First-principles data

compound & symmetry & method & calculated least direct gap [eV] \\
\hline
LiBiTe2 & I41/amd & DFT-HSE06 & 0.71 \\